At the r²SCAN level, Sc₃Ni₃Zn in Cmcm shows a R at λ = 450 nm of 52 %, a R at λ = 550 nm of 52 %, a R at λ = 633 nm of 54 % and a R at λ = 650 nm of 54 %.
At the r²SCAN level, Pd₂Pt₃Zn₄ in P3̄m1 shows a R at λ = 450 nm of 50 %, a R at λ = 550 nm of 59 %, a R at λ = 633 nm of 64 % and a R at λ = 650 nm of 65 %.
According to r²SCAN+rVV10, HgOsO₄ in C2/c has a R at λ = 450 nm of 13 %, a R at λ = 550 nm of 32 %, a R at λ = 633 nm of 38 % and a R at λ = 650 nm of 38 %.
At the r²SCAN level, Zr₃Ru₂Si₄ in C2/m shows a R at λ = 450 nm of 48 %, a R at λ = 550 nm of 50 %, a R at λ = 633 nm of 52 % and a R at λ = 650 nm of 53 %.